diamond cubic Si [Fd-3m], Pt on Si's site next to interstitial F, in its lowest form at each charge / HSE06 / Fermi level above EV at which the stable charge state changes between 0 and -1, for a hydrostatic volume change of +1.5%: 0.783 eV / thermodynamic transition level 0/-1 above the valence band edge for +2% biaxial strain on (001), in the most stable defect orientation: 0.599 eV / defect level E(0/-1) − Ev in the most stable orientation, uniaxially stressed along [110] to +1% strain: 0.716 eV
wurtzite GaN [P63mc], substitutional B on the Ga site next to a Ga vacancy defect (B_Ga–Vac_Ga), minimum-energy configuration at every charge state / HSE06 (remark: the spin is unsure; not checked against measurements) / Fermi level above EV at which the stable charge state changes between 0 and -1, for a hydrostatic volume change of +1.5%: 1.421 eV / (0/-1) charge transition level above the VBM at +2% biaxial strain in the (001) plane: 1.361 eV / defect level E(0/-1) − Ev in the most stable orientation, uniaxially stressed along [100] to +1% strain: 1.398 eV